Calculated properties

Calculations on scandium on the silicon site (Sc_Si) in β-Si3N4 in P63/m (charge 0, spin 1/2, about Cs symmetry, nucleus: N with 2 Si at 1.74 Å and 1 Sc at 2.06 Å, with the most spin) with r²SCAN on HSE06 geometries (remark: in a test radical the isotropic part was over 25% off the all-electron value) yield an a_iso(¹⁴N) of 37.5 MHz and a ¹⁴N dipolar HFCC A_dip (A∥ = A_iso + 2A_dip) of 30.2 MHz.

With PBEsol ΔSCF on r²SCAN+rVV10 geometries, we obtain for a Mo atom (in Cl2MoO; bonded to O and 2 Cl, and to 2 Rh of the surface) of reacted MoOCl4 (split into Cl2MoO (on Rh) and 2 × Cl (on Rh)) on bare Rh(111) slab (coverage 1.01 per nm²) (remark: not checked against measurements; other products may be lower; less sure for a transition metal in a compound) a work-function-corrected Mo 3d5/2 binding-energy shift (φ of the adsorbate-free surface added) relative to Mo coordinated by O and 4 Cl in the free MoOCl4 molecule of -5.08 eV.

With r²SCAN ΔSCF, we obtain for a Zn atom (neighbours O at 1.91, 1.98 and 2.05 Å; H at 1.62 Å; nearest metal Zn at 2.76 Å; 1.62 Å from the defect) at an O vacancy with one H 2.6 Å away (charge -1; as H on metal; the missing O was bonded to 2 In and 2 Zn; the metals nearest to the vacant site are In at 1.6 Å, In at 2.0 Å, Zn at 2.2 Å, Zn at 2.3 Å and Ga at 3.4 Å) in amorphous InGaZnO4 of low density (5.24 g/cm³) (remark: not checked against measurements; a learned potential made the glass; metals trap two of the electrons, and in HSE06 such forms are almost never as stable as charge +1; without the cell's charged background, about 0.2 eV higher per unit of positive charge) a XPS chemical shift ΔE_b of the Zn 2p level relative to its mean in the defect-free film of -0.15 eV.

Calculations on rhodium in an interstitial position (Rh_i) in m-HfO2 (charge +2, spin 1/2, about Ci symmetry, nucleus: Rh with 4 O at 2.00 to 2.01 Å and 2 Hf at 2.57 Å, part of the defect and with the most spin) with PBEsol on HSE06 geometries (remark: transition-metal guests' couplings missed their lab check; the orbital term is left out, and may be large) yield a ¹⁰³Rh isotropic hyperfine coupling constant A_iso of -116 MHz and an anisotropic ¹⁰³Rh hyperfine constant b (A∥ = a + 2b) of -19.2 MHz.